DFT results

| formula | case | method | remark | energy relative to the polar Pca21 film [meV per formula unit] |
|---|---|---|---|---|
| P21/c Hf0.5Zr0.5O2 | clamped to the polar phase's (011) plane at 0% biaxial strain, in its own lowest orientation, one quasi-random Hf16Zr16O64 cell | DFT-LDA | not checked against measurements | 70.6 |